Simulation summary

Within transition-state theory on optB88-vdW//r2SCAN+rVV10, the reaction Ru(tmm)(CO)3 → Ru(tmm)(CO)2* + CO (Ru(tmm)(CO)3 = tricarbonyl(trimethylenemethane)ruthenium) at a full inhibitor layer of (dimethylamino)trimethylsilane (bound by SiMe3(NMe2) + H* → SiC3H9* + C2H7N; 0.7 per nm²) on methylated a-SiO2 representing SiOCH, with surface densities of 2.8 nm⁻² for Si-CH3 and 1.4 nm⁻² for OH (1.45 nm² surface unit cell, gas-phase pressure of 10 Pa) (remark: not checked against measurements; one patch of a glass that a learned potential made; the slab may have a lower form; with estimated vibrations) is found to have a Arrhenius activation energy of the reaction from the adsorbed state (250 °C) of 1.80 eV, a log10 of the rate constant of the reaction from the adsorbed state in s⁻¹ (250 °C) of -4.3, a log10 of the reverse rate constant in s⁻¹ (250 °C) of 10.6, a Arrhenius activation energy of desorption of the gaseous product (250 °C) of 0.28 eV, a log10 of the rate constant of desorption of the gaseous product in s⁻¹ (250 °C) of 11.3 and a log10 of the reaction probability per collision (250 °C) of -15.9.

The reaction O-H* + Mo(NtBu)2(NMe2)2 → O-Mo(NtBu)2(NMe2)* + HNMe2 (Mo(NtBu)2(NMe2)2 = bis(tert-butylimido)bis(dimethylamido)molybdenum) at a full inhibitor layer of (dimethylamino)trimethylsilane (bound by SiMe3(NMe2) + H* → SiC3H9* + C2H7N; 2.7 per nm²), less one molecule per cell, on amorphous Al2O3 with 7.2 OH/nm² (1.11 nm² surface unit cell, gas-phase pressure of 10 Pa) was studied in transition-state theory on ωB97M-V//r2SCAN+rVV10 (remark: not checked against measurements; crowded by its periodic images; from a constrained structure, not a true saddle; one patch of a glass that a learned potential made; the slab has a lower form; the true top may be higher; with estimated vibrations), where its Arrhenius activation energy of the reaction from the adsorbed state (250 °C) equals 0.70 eV and its log10 of the rate constant of the reaction from the adsorbed state in s⁻¹ (250 °C) equals 3.4.

The reaction BuSH → SBu* + H* (by S-H scission, opening one of the surface's Si-N bonds; BuSH = butanethiol) on amorphous Si3N4 with 4.3 F and 4.3 NH per nm² (1.16 nm² cell, gas at 10 Pa) was studied in transition-state theory on rev-vdW-DF2//r2SCAN+rVV10 (remark: this method missed its lab check on sticking probabilities; its edge-sharing tetrahedra may be unusually reactive; one patch of a glass that a learned potential made; the slab has a lower form), where its Arrhenius activation energy of the reaction from the adsorbed state (250 °C) equals 0.85 eV, its log10 of the rate constant of the reaction from the adsorbed state in s⁻¹ (250 °C) equals 3.6, its log10 of the reverse rate constant in s⁻¹ (250 °C) equals 5.6 and its log10 of the forward rate per site in s⁻¹, ignoring the reverse reaction (250 °C) equals -3.6.

The reaction HfCl4 → HfCl3* + Cl* at a full inhibitor layer of aniline (bound by aniline → C6H6N* + ½ H2; 2.6 per nm²), less one molecule per cell, on clean molybdenum (110) surface (1.54 nm² surface unit cell, gas-phase pressure of 10 Pa) was studied in transition-state theory on r2SCAN+rVV10 (remark: not checked against measurements; with estimated vibrations), where its Arrhenius activation energy of the reaction from the adsorbed state (250 °C) equals 0.29 eV, its log10 of the prefactor of the reaction from the adsorbed state in s⁻¹ (250 °C) equals 13.1, its log10 of the rate constant of the reaction from the adsorbed state in s⁻¹ (250 °C) equals 10.3, its log10 of the reverse rate constant in s⁻¹ (250 °C) equals 9.1 and its log10 of the forward rate per site in s⁻¹, ignoring the reverse reaction (250 °C) equals 4.1.

The reaction Ru(cymene)(chd) → C16H21Ru* + H* (by C-H scission; Ru(cymene)(chd) = (1,3-cyclohexadiene)(p-cymene)ruthenium) at a full inhibitor layer of bis(dimethylamino)dimethylsilane (bound by SiMe2(NMe2)2 → SiC6H17N2* + ½ H2; 1.9 per nm²), less one molecule per cell, on clean ruthenium (0001) surface (1.57 nm² surface unit cell, gas-phase pressure of 10 Pa) was studied in transition-state theory on optB88-vdW//r2SCAN+rVV10 (remark: not checked against measurements; from a constrained structure, not a true saddle; the top may be a constrained point on the way into the layer; with estimated vibrations), where its Arrhenius activation energy of the reaction from the adsorbed state (250 °C) equals 1.30 eV, its log10 of the rate constant of the reaction from the adsorbed state in s⁻¹ (250 °C) equals 0.5 and its log10 of the reaction probability per collision (250 °C) equals -4.2.

The reaction N-H* + MoOCl4 → N-MoOCl3* + HCl on AlN(0001) surface terminated by NH2 on three quarters of the top Al and by NH3 on the remaining quarter (1.00 nm² surface unit cell, gas-phase pressure of 10 Pa) was studied in transition-state theory on r2SCAN+rVV10 (remark: this method missed its lab check on sticking probabilities; an electron probably moves on adsorption; other bonds change too; the adsorbed molecule is an ion; the polar slab has an unscreened field), where its Arrhenius activation energy of the reaction from the adsorbed state (250 °C) equals 0.66 eV, its log10 of the prefactor of the reaction from the adsorbed state in s⁻¹ (250 °C) equals 11.6 and its log10 of the rate constant of the reaction from the adsorbed state in s⁻¹ (250 °C) equals 5.2.

The reaction O-H* + Ru(tmm)(CO)3 → O-Ru(CO)3(tmm·H)* (Ru(tmm)(CO)3 = tricarbonyl(trimethylenemethane)ruthenium) at a full inhibitor layer of (dimethylamino)trimethylsilane (bound by SiMe3(NMe2) + H* → SiC3H9* + C2H7N; 2.5 per nm²) on amorphous HfO2 with 6.7 OH/nm² (1.19 nm² surface unit cell, gas-phase pressure of 10 Pa) was studied in transition-state theory on ωB97M-V//r2SCAN+rVV10 (remark: not checked against measurements; from a constrained structure, not a true saddle; one patch of a glass that a learned potential made; with estimated vibrations), where its Arrhenius activation energy of the reaction from the adsorbed state (250 °C) equals 2.29 eV, its log10 of the rate constant of the reaction from the adsorbed state in s⁻¹ (250 °C) equals -10.2, its log10 of the reverse rate constant in s⁻¹ (250 °C) equals 1.0 and its log10 of the forward rate per site in s⁻¹, ignoring the reverse reaction (250 °C) equals -16.8.

Within transition-state theory on r2SCAN+rVV10, the reaction Zr(NMe2)4 → C8H23N4Zr* + H* (by C-H scission; Zr(NMe2)4 = tetrakis(dimethylamido)zirconium) on clean tungsten (110) surface (1.13 nm² surface unit cell, gas-phase pressure of 10 Pa) (remark: this method missed its lab check on sticking probabilities) is found to have a Arrhenius activation energy of the reaction from the adsorbed state (250 °C) of 0.28 eV, a log10 of the prefactor of the reaction from the adsorbed state in s⁻¹ (250 °C) of 13.2, a log10 of the rate constant of the reaction from the adsorbed state in s⁻¹ (250 °C) of 10.5, a log10 of the reverse rate constant in s⁻¹ (250 °C) of -0.5 and a log10 of the reaction probability per collision (250 °C) of 0.0.

Within transition-state theory on rev-vdW-DF2//r2SCAN+rVV10, the reaction Ru(EtCp)2 → C14H17Ru* + H* (by C-H scission, and then H2O leaves to the gas; Ru(EtCp)2 = bis(ethylcyclopentadienyl)ruthenium) at a full inhibitor layer of acetic acid (bound by AcOH + OH* → C2H3O2* + H2O; 5.6 per nm²), less one molecule per cell, on Cu2O(100) with 5.6 bridging OH per nm² (a model of copper's native oxide) (1.43 nm² cell, gas at 10 Pa) (remark: not checked against measurements; with estimated vibrations) is found to have a Arrhenius activation energy of the reaction from the adsorbed state (250 °C) of 1.83 eV, a log10 of the rate constant of the reaction from the adsorbed state in s⁻¹ (250 °C) of -4.8, a log10 of the reverse rate constant in s⁻¹ (250 °C) of 8.1, a Arrhenius activation energy of desorption of the gaseous product (250 °C) of 0.83 eV, a log10 of the rate constant of desorption of the gaseous product in s⁻¹ (250 °C) of 8.5 and a log10 of the reaction probability per collision (250 °C) of -18.4.

The reaction Hf(OtBu)4 → C16H35HfO4* + H* (by C-H scission; Hf(OtBu)4 = tetrakis(tert-butoxo)hafnium) at a full inhibitor layer of 3-hexyne (bound by hexyne → C6H9* + ½ H2; 2.7 per nm²) on bare Cu(111) (1.48 nm² cell, gas at 10 Pa) was studied in transition-state theory on optB88-vdW//r2SCAN+rVV10 (remark: not checked against measurements; the inhibitors move aside, over an unknown barrier; with estimated vibrations), where its Arrhenius activation energy of the reaction from the adsorbed state (250 °C) equals 2.42 eV, its log10 of the rate constant of the reaction from the adsorbed state in s⁻¹ (250 °C) equals -11.7, its log10 of the reverse rate constant in s⁻¹ (250 °C) equals 4.6 and its log10 of the reaction probability per collision (250 °C) equals -20.3.

Within transition-state theory on r2SCAN+rVV10, the reaction [C4H9S]* + Mo(NMe2)4 → NMe2* + [C4H9S]Mo(NMe2)3 (Mo(NMe2)4 = tetrakis(dimethylamido)molybdenum) at a full inhibitor layer of butanethiol (bound by BuSH → C4H9S* + ½ H2; 5.6 per nm²), less one molecule per cell, on bare TiN(100) (1.78 nm² cell, gas at 10 Pa) (remark: not checked against measurements; from a constrained structure, not a true saddle; its electronic state is in doubt; the reference layer relaxed to a lower form; with estimated vibrations) is found to have a Arrhenius activation energy of the reaction from the adsorbed state (250 °C) of 3.68 eV, a log10 of the prefactor of the reaction from the adsorbed state in s⁻¹ (250 °C) of 8.0, a log10 of the rate constant of the reaction from the adsorbed state in s⁻¹ (250 °C) of -27.5 and a log10 of the reaction probability per collision (250 °C) of -40.7.

The reaction O-H* + MoCl5 → O-MoCl4* + HCl on amorphous Ta2O5 with 4.7 OH/nm² (1.27 nm² surface unit cell, gas-phase pressure of 10 Pa) was studied in transition-state theory on rev-vdW-DF2//r2SCAN+rVV10 (remark: this method missed its lab check on sticking probabilities; a higher saddle may lie on the way; includes a surface proton's move; one patch of a glass that a learned potential made; other bonds change too; the slab has a lower form; with estimated vibrations), where its Arrhenius activation energy of the reaction from the adsorbed state (250 °C) equals 0.34 eV and its log10 of the rate constant of the reaction from the adsorbed state in s⁻¹ (250 °C) equals 10.8.